With AK13, we obtain for SeO2 (space group P42/mbc) (-1% biaxial strain in the (001) plane) a theoretical smallest direct gap of 4.292 eV.
With r2SCAN+D3(BJ), we obtain for CdI2-type titanium ditelluride (keeping the TaTe2 lattice) (remark: without LO-TO splitting) a highest zone-center phonon frequency of 278 cm-1.